Formula	Symmetry	Method	Minimum platinum–zinc bond distance d_min [Å]	Minimum yttrium–platinum bond distance d_min [Å]
Zn2PtY	Cmcm, no. 63	DFT-r2SCAN	2.64	2.83